DFT results

Calculations on hydrogen grain-boundary diffusion along the CSL Σ5 (210)[001] symmetric tilt boundary in face-centred cubic rhodium with PBEsol (remark: the same calculation in r2SCAN missed its lab check) yield an energy of the substitutional H above the most stable state of H there of 1.14 eV and an energy of the interstitial H above the most stable state of H there of 0.00 eV.